{"compound": "trigonal YAgMg", "space_group": "P31m, trigonal", "method": "rev-vdW-DF2", "density of states within about 0.4 eV of the Fermi energy [states/eV per atom]": 0.831}
{"compound": "orthorhombic Ni3Zn3Ge2", "space_group": "Pmm2, orthorhombic", "method": "WC", "density of states within about 0.4 eV of the Fermi energy [states/eV per atom]": 0.427}
{"compound": "fluorite-type CoSi2", "space_group": "Fm-3m, cubic", "method": "AM05", "density of states within about 0.4 eV of the Fermi energy [states/eV per atom]": 0.346}
{"compound": "monoclinic ordered Zr0.75Ti0.25Ga0.25Al0.75", "space_group": "Pm, monoclinic", "method": "r2SCAN", "density of states within about 0.4 eV of the Fermi energy [states/eV per atom]": 0.676, "ΔE_mix vs. Pmmm Ti4GaAl3 and Pmmm Zr4GaAl3 [meV per atom]": 19.39}
{"compound": "trigonal TaWS2Se2", "space_group": "P3m1, trigonal", "system": "vanadium substitutional on Ta, 1 out of 4", "method": "rSCAN", "density of states within about 0.4 eV of the Fermi energy [states/eV per atom]": 0.207, "near-E_F spin polarization [%]": 5.43, "cell spin magnetic moment [μB]": 2.039, "largest atomic spin magnetic moment [μB]": 1.459}
{"compound": "rhombohedral Sb", "space_group": "R-3m, rhombohedral", "method": "TPSS", "density of states within about 0.4 eV of the Fermi energy [states/eV per atom]": 0.235}
{"compound": "hexagonal YRu3B2", "space_group": "P6/mmm, hexagonal", "system": "Ti substitutional on Y (Ti_{Y}), 1 out of 6", "method": "PBEsol", "density of states within about 0.4 eV of the Fermi energy [states/eV per atom]": 0.636}
{"compound": "hcp Ru", "space_group": "P63/mmc", "system": "neutral O interstitial, 36-atom cell", "method": "PW91", "density of states within about 0.4 eV of the Fermi energy [states/eV per atom]": 0.856}
{"compound": "triclinic ordered In0.75Ga0.25Te", "space_group": "P-1, triclinic", "system": "Cd substitutional on In (Cd_{In}) (site 1 of 2), 1 out of 12", "method": "PBE", "density of states within about 0.4 eV of the Fermi energy [states/eV per atom]": 0.384}
{"compound": "Ni4AgCuSn2", "space_group": "R-3m", "system": "Co substituting for Ni (next to 1 Ag, 3 Cu, 6 Ni and 4 Sn), under +1.6% of biaxial strain in the (0001) plane ({111} on the underlying cubic axes), 6.25% Co", "method": "PW91", "density of states within about 0.4 eV of the Fermi energy [states/eV per atom]": 0.639, "near-E_F spin polarization [%]": -6.36, "cell spin magnetic moment [μB]": 1.078, "largest atomic spin magnetic moment [μB]": 0.917}
{"compound": "orthorhombic NbWTe4", "space_group": "Pmn21, orthorhombic", "method": "PBE", "density of states within about 0.4 eV of the Fermi energy [states/eV per atom]": 0.370}
{"compound": "tetragonal Fe3Co2Ni", "space_group": "P4/mmm, tetragonal", "system": "with -3% equibiaxial strain applied parallel to (001)", "method": "r2SCAN", "density of states within about 0.4 eV of the Fermi energy [states/eV per atom]": 0.718, "near-E_F spin polarization [%]": -63.01, "largest atomic spin magnetic moment [μB]": 3.050}
{"compound": "rutile-type RuO2", "system": "neutral O vacancy (V_{O}), periodic cell with 24 atoms", "method": "AM05", "density of states within about 0.4 eV of the Fermi energy [states/eV per atom]": 0.693}
{"compound": "rhombohedral PtTe", "space_group": "R-3m, rhombohedral", "system": "Sb substitutional on Te (Sb_{Te}), 25% Sb substitution", "method": "rSCAN", "density of states within about 0.4 eV of the Fermi energy [states/eV per atom]": 0.467}
{"compound": "monoclinic TiAl4", "space_group": "C2/m, monoclinic", "method": "LAK", "density of states within about 0.4 eV of the Fermi energy [states/eV per atom]": 0.506}
{"compound": "hexagonal FeTaS4", "space_group": "P-6m2, hexagonal", "system": "neutral Fe vacancy (V_{Fe}), periodic cell with 24 atoms", "method": "PBE+D3(BJ)", "density of states within about 0.4 eV of the Fermi energy [states/eV per atom]": 0.477, "cell spin magnetic moment [μB]": 0.001, "largest atomic spin magnetic moment [μB]": 0.000}
{"compound": "In2NAs", "space_group": "P-4m2", "system": "Ge substituting for As, 1 in 8", "method": "PBE", "density of states within about 0.4 eV of the Fermi energy [states/eV per atom]": 0.249}
{"compound": "monoclinic Be5Fe2Al4", "space_group": "C2/m, monoclinic", "system": "Li substitutional on Be (Li_{Be}) (site 3 of 3), 1 out of 15", "method": "vdW-DF-cx", "density of states within about 0.4 eV of the Fermi energy [states/eV per atom]": 0.395}
{"compound": "Ag2Cu3Se4", "space_group": "P-43m", "system": "Mg substituting for Ag (site 1 of 2), 1 in 8", "method": "PBEsol", "density of states within about 0.4 eV of the Fermi energy [states/eV per atom]": 0.612}
{"compound": "hexagonal NbMoS4", "space_group": "P-6m2, hexagonal", "method": "LDA", "density of states within about 0.4 eV of the Fermi energy [states/eV per atom]": 0.365}
{"compound": "trigonal Sn8Ge4PbSi3", "space_group": "P3m1, trigonal", "method": "PBEsol", "density of states within about 0.4 eV of the Fermi energy [states/eV per atom]": 0.230, "ΔE_mix vs. P3m1 Sn2GeSi and P3m1 Sn2GePb [meV per atom]": -3.877}
{"compound": "BaAlSi", "space_group": "P-6m2", "system": "Sr substituting for Ba, 1 in 8", "method": "r2SCAN", "density of states within about 0.4 eV of the Fermi energy [states/eV per atom]": 0.456}
{"compound": "Mg3CdCu8", "space_group": "P-4m2", "system": "neutral Mg vacancy (next to 12 Cu and 4 Mg), 24-atom cell", "method": "LDA", "density of states within about 0.4 eV of the Fermi energy [states/eV per atom]": 0.348}
{"compound": "orthorhombic MoPt2Si3", "space_group": "Pmc21, orthorhombic", "system": "Ga substitutional on Si (Ga_{Si}) (next to 1 Mo, 5 Pt and 2 Si), 1 out of 12", "method": "r²SCAN+SOC", "density of states within about 0.4 eV of the Fermi energy [states/eV per atom]": 0.187}
{"compound": "SrRh2", "space_group": "Fd-3m", "system": "neutral C interstitial, 24-atom cell", "method": "rVV10", "density of states within about 0.4 eV of the Fermi energy [states/eV per atom]": 1.003}
{"compound": "Fe2Co3", "space_group": "I4/mmm", "system": "Zn substituting for Fe, 10% Zn", "method": "PBE", "density of states within about 0.4 eV of the Fermi energy [states/eV per atom]": 0.785, "near-E_F spin polarization [%]": -57.38, "cell spin magnetic moment [μB]": 49, "largest atomic spin magnetic moment [μB]": 2.720}
{"compound": "tetragonal ordered Ta0.5Nb0.5Ru3", "space_group": "P4/mmm, tetragonal", "method": "r2SCAN", "density of states within about 0.4 eV of the Fermi energy [states/eV per atom]": 1.074}
{"compound": "monoclinic Ti7PtSi8", "space_group": "Pm, monoclinic", "method": "PBE", "density of states within about 0.4 eV of the Fermi energy [states/eV per atom]": 0.579}
{"compound": "YTaSi2", "space_group": "Pmc21", "system": "Hf substituting for Ta, 25% Hf", "method": "revTPSS", "density of states within about 0.4 eV of the Fermi energy [states/eV per atom]": 0.360}
{"compound": "monoclinic ordered Hf0.5Ti0.5Si2", "space_group": "C2/m, monoclinic", "method": "r2SCAN", "density of states within about 0.4 eV of the Fermi energy [states/eV per atom]": 0.253}
{"compound": "orthorhombic VNbO4", "space_group": "Pmma, orthorhombic", "method": "PBEsol", "density of states within about 0.4 eV of the Fermi energy [states/eV per atom]": 0.337, "near-E_F spin polarization [%]": 65.50, "largest atomic spin magnetic moment [μB]": 1.149}
{"compound": "MoW2C3", "space_group": "R32", "method": "PBEsol", "density of states within about 0.4 eV of the Fermi energy [states/eV per atom]": 0.180}